Simulation summary

* trigonal HfTiSe2Te2 (P3m1), -2% equibiaxial strain in (0001): rVV10 volume 26.4 A^3/atom
* zinc-blende cadmium(II) telluride (F-43m), -2% equibiaxial strain in (110): LAK calculated Eg (direct) 1.312 eV; vs observed: unstrained CdTe (F-43m): band gap = 1.45 eV (298 K)